We ran rev-vdW-DF2 on subsurface O interstitial at the Si-terminated IrSi(011) surface (axes b < a < c, the most weakly bound atom of an adsorbed layer of 5.1 O atoms/nm² (4 per cell), with the others left on the surface, most stable site 2.15 to 4.3 Å deep) (remark: the layer reconstructs the surface, and other reconstructions may be lower; a whole plane shifted sideways, so it may depend on the slab's size; metastable, as a structure with another adatom moved lies lower) and found that its largest shift in a host atom's position caused by all oxygen atoms in the cell is 1.65 Å and its host deformation energy E_def (per cell, all O atoms combined) is 4.69 eV.

When the O adatom on Ru(0001) (oxygen in the energetically favored site, area density 1.7 nm⁻²) is calculated with rev-vdW-DF2, the max. host atom displacement is 0.09 Å and the energy cost of distorting the host lattice is 0.20 eV.

When atomic N on the Al-terminated θ-CuAl2(001) surface (least strongly bound atom of the N adlayer (5.5 nm⁻², 4 per cell), lowest-energy site, other adatoms remaining on the surface) is calculated with rev-vdW-DF2, the largest shift in a host atom's position caused by all nitrogen atoms in the cell is 0.87 Å and the host deformation energy E_def (per cell, all N atoms combined) is 1.25 eV.

We ran rev-vdW-DF2 on the transition state for diffusion of C into the Pd(111) surface (1.7 C atoms/nm², between its most stable site on the surface and that up to 2.15 Å deep) and found that its max. host atom displacement is 0.26 Å and its energy cost of distorting the host lattice is 0.58 eV.

When the transition state for diffusion of H into the Rh(111) surface (1.8 H atoms/nm², between its most stable site on the surface and that up to 2.15 Å deep) is calculated with rev-vdW-DF2, the max. host atom displacement is 0.14 Å and the energy cost of distorting the host lattice is 0.24 eV.

When the C adatom on Mo(110) (carbon in the energetically favored site, area density 1.8 nm⁻²) is calculated with rev-vdW-DF2, the max. host atom displacement is 0.11 Å and the energy cost of distorting the host lattice is 0.19 eV.

We ran rev-vdW-DF2 on the transition state for diffusion of N into the Si-terminated tetragonal MoSi2(112) surface (1.2 N atoms per nm², between the lowest-energy site up to 2.15 Å below the surface and the lowest-energy site 2.15–4.3 Å below it) and found that its max. host atom displacement is 0.41 Å and its energy cost of distorting the host lattice is 1.09 eV.

We ran rev-vdW-DF2 on N(ads) on the (Al,Ir)-terminated (110) face of IrAl (nitrogen in the energetically favored site, area density 2.0 nm⁻²) and found that its max. host atom displacement is 0.37 Å and its energy cost of distorting the host lattice is 0.54 eV.

When subsurface O_i in Ir(111) (O: 1.7 at./nm², strongest-binding site 2.15–4.3 Å deep) is calculated with rev-vdW-DF2, the max. host atom displacement is 0.50 Å and the energy cost of distorting the host lattice is 2.21 eV.

When subsurface C interstitial at the Si-terminated (112) surface of tetragonal WSi2 (C: 1.2 at./nm², strongest-binding site 2.15–4.3 Å deep) is calculated with rev-vdW-DF2 (remark: a host atom moved far off its site), the max. host atom displacement is 1.25 Å and the energy cost of distorting the host lattice is 2.82 eV.

We ran rev-vdW-DF2 on the transition state for diffusion of O into the Al(111) surface (2.0 O atoms/nm², between its most stable site on the surface and that up to 2.15 Å deep) and found that its max. host atom displacement is 0.50 Å and its energy cost of distorting the host lattice is 0.53 eV.

When O(ads) on the (Ni,Si)-terminated (111) face of NiSi (axes b < a < c, the most weakly bound atom of an adsorbed layer of 10.4 O atoms/nm² (8 per cell), with the others left on the surface, most stable site) is calculated with rev-vdW-DF2 (remark: the layer reconstructs the surface, and other reconstructions may be lower), the largest shift in a host atom's position caused by all oxygen atoms in the cell is 1.93 Å and the host deformation energy E_def (per cell, all O atoms combined) is 4.84 eV.